With GGA-PBE, we obtain for a (0001) film of CoCu2 (about 13 Å thick ({111} on the underlying cubic axes)) a magnetic moment of 0.54 μ_B/atom.
Calculations on a (001)-oriented surface of NiFe (C2/m, monoclinic) (8.5 Å film) with vdW-DF-C09 yield a magnetic moment of 1.70 μ_B/atom.
Calculations on a (110)-oriented surface of inverse Heusler Mn₂RuSi (4.0 Å film) with GGA-PBEsol yield a magnetic moment of 1.51 μ_B/atom.
Calculations on ScTaFeCo (P4mm, tetragonal) with GGA-PBE yield a magnetic moment of 0.27 μ_B/atom.
With GGA-PBE, we obtain for the (110) surface of B2 HfCo (Pm-3m) (4.5 Å film) (remark: doubtful) a magnetic moment of 0.00 μ_B/atom.
With r2SCAN meta-GGA, we obtain for BaFe₂Se₃ (Pnma, orthorhombic) (remark: not the ground state) a magnetic moment of 1.15 μ_B/atom.
With vdW-DF-cx, we obtain for Mn₂P₂As₃BrCl₂ (Cm, monoclinic) a magnetic moment of 0.87 μ_B/atom.
Calculations on Ta₂MoCo (Fm3̄m, cubic) with GGA-PBE yield a magnetic moment of 0.24 μ_B/atom.